crystal, system, theory, remark, result
"Si(111), with one H on each top Si atom", "etch step (*Si)SiF3 + HF(g) → *SiH + SiF4(g) (HF breaking the last Si-Si back bond), 1.15 nm² cell", ωB97M-V//r²SCAN+rVV10 with a CCSD(T) cluster correction, not checked against measurements, "adsorption energy before reaction (negative if bound) -0.20 eV; reaction energy (from the separated reactants to the separated products) -1.29 eV; reaction energy (from the separated reactants to the adsorbed products, before desorption) -1.41 eV; desorption energy of the gaseous product 0.11 eV"
hydroxylated α-quartz SiO2(0001) surface with a geminal silanol density of 9.7 OH/nm², "etch step (*O)SiF3 + HF(g) → *OH + SiF4(g) (HF breaking the last Si-O back bond; once the site has reacted with 1 HF), 1.44 nm^2 surface supercell", r²SCAN+rVV10, not checked against measurements, "adsorption energy before reaction (negative if bound) -0.56 eV; reaction energy (from the separated reactants to the separated products) -0.22 eV; reaction energy (from the separated reactants to the adsorbed products, before desorption) -0.59 eV; desorption energy of the gaseous product 0.37 eV"
otherwise H-saturated Si(001)(2×1), "reaction SiHCl(g) → SiHCl* (addition to dangling bonds; the Si atom bridges the two sites) at the two atoms of one dimer (bare Ge and bare Ge), periodic surface cell, 2.36 nm²", RPBE//r²SCAN+rVV10, not checked against measurements; one of the step's bonds has already formed, adsorption energy before reaction (negative if bound) -1.18 eV